First-principles data

otherwise clean AlN(11-20), reaction N2H4(g) + H* → N2H3* + H2(g) (exchange with a surface group; the molecule's H atom bonds to the surface group's H atom, and the rest of the molecule stays on the surface) at a surface Al atom, 1.07 nm² cell by RPBE//r2SCAN+rVV10 (remark: not checked against measurements; the barrier may be largely the molecule's release from another site) → activation barrier (from the adsorbed state) 1.16 eV, transition-state energy (relative to the separated reactants) -0.30 eV, reverse barrier (from an intermediate) 0.52 eV
Ru(0001) with a terrace I coverage of 1.0 nm⁻², etch step *Ru + *I → RuI(g) (the Ru is an adatom, and takes I from the terrace), 1.01 nm² cell by r2SCAN+rVV10 (remark: not checked against measurements; the open-shell product is less sure) → reaction energy (to the separated products) 6.03 eV, desorption energy of the gaseous product 5.59 eV
HfC (hafnium carbide) (#225), Ta solute, rich limits set by the pure elements or spontaneous vacancies, ignoring other compounds by optB86b-vdW on r2SCAN geometries (remark: not checked against measurements) → equilibrium activation energy of diffusion as an interstitial, from its most stable site (Hf-rich) 11.75 eV, equilibrium activation energy of diffusion as an interstitial, from its most stable site (C-rich) 13.16 eV
gas-phase channel e⁻ + AlCl3·C4H8O → AlCl2·C4H8O + Cl⁺ + 2 e⁻, thf: tetrahydrofuran by CCSD(T)//ωB97X-D3(BJ) (remark: not checked against measurements) → thermochemical threshold energy at 0 K 18.29 eV
Ge(100)-(2×1), with one H on each dimer atom, etch step (*Ge)2(*GeH)GeH + F2(g) → (*Ge)2(*GeH)GeF + HF(g) (F2 replacing H), 1.28 nm² cell by RPBE//r2SCAN+rVV10 (remark: r2SCAN+rVV10 missed its lab check on barriers; a lower path may exist; for an etchant aimed at that atom, though a free one may go elsewhere; no saddle was found; the molecule's second half may instead land elsewhere or escape) → overall barrier (largest rise from any state to a later one, desorption included) 0.00 eV
interstitial Y in amorphous HfO2, charge +3, mean over cells by DFT-r2SCAN (remark: not checked against measurements; a learned potential made the glass; a lower path may be missing; the glass settles at the lowest site, which raises the barrier) → barrier to migrate 10 Å from its lowest site 5.10 eV
reaction SiBr* + H* → HBr* + Si* on Si-terminated HfSi(210) (axes b < c < a) by RPBE//rev-vdW-DF2 (remark: not checked against measurements) → reaction energy (each species adsorbed separately) 0.89 eV
F dopant at the O site of amorphous In-Ga-O with cation ratio In:Ga = 3:1, at an O site originally bonded to Ga at 1.84 Å, Ga at 1.98 Å, In at 2.24 Å, In at 2.43 Å by DFT-r2SCAN (remark: a learned potential made the glass; not checked against measurements; one site in one model) → Fermi level, counted upwards from the conduction band minimum, at which the ion takes two electrons and parts into a neutral O vacancy and a distant ion (charge +1) 0.96 eV
a shorted capacitor of polar (Pca21) Hf0.5Zr0.5O2 (111) between Ru(0001) electrodes, 6 cation planes thick, ordered alloy, hcp Ru strained to fit the film, abrupt single-domain model, polarization counted from cubic fluorite, with Mo in place of the metal of the electrode's first plane at its top interface, polarized away from the top interface by PBEsol with a finer k-mesh on r2SCAN+rVV10 geometries (remark: the same calculation in HSE06 missed its lab check) → electron barrier (interface that the polarization points away from) 0.98 eV, electron barrier (interface that the polarization points toward) 1.76 eV, hole barrier (interface that the polarization points away from) 3.05 eV, hole barrier (interface that the polarization points toward) 2.27 eV
monoclinic zirconia (#14), nitrogen at the oxygen position next to scandium at the zirconium position, in its lowest form at each charge by DD-r2SCAN (remark: the supercell may bias an open shell's anisotropy; not checked against measurements) → lowest principal value of the elastic dipole (positive if it expands the crystal) (charge +1, Fermi level at the valence band top) -0.9 eV, middle principal value of the elastic dipole (positive if it expands the crystal) (charge +1, Fermi level at the valence band top) 0.2 eV, highest principal value of the elastic dipole (positive if it expands the crystal) (charge +1, Fermi level at the valence band top) 6.6 eV
β-Si3N4(0001) with 6.0 Cl and 6.0 NH per nm², etch step (*N)SiCl3 + HCl(g) + H2O(g) → *NH + H2O(g) + SiCl4(g) (HCl breaking the last Si-N back bond, with H2O as the proton's relay; once the site has reacted with 2 HCl), 1.50 nm² cell by transition-state theory on r2SCAN+rVV10 (remark: this method missed its lab check on barriers; includes the strain of a crowded layer) → log10 of the rate constant of crossing the barrier in s⁻¹ (from the adsorbed state, 25 °C) -12.2, log10 of the rate constant of crossing the barrier in s⁻¹ (from the adsorbed state, 250 °C) -2.4, log10 of the rate constant of crossing the barrier in s⁻¹ (from the adsorbed state, 600 °C) 2.7
NbSi2 (P6222), dissolved V, rich limits set by the pure elements or spontaneous vacancies, ignoring other compounds by DFT-r2SCAN (remark: not checked against measurements) → equilibrium activation energy of diffusion as an interstitial, from its most stable site (Nb-rich) 3.89 eV, equilibrium activation energy of diffusion as an interstitial, from its most stable site (Si-rich) 5.50 eV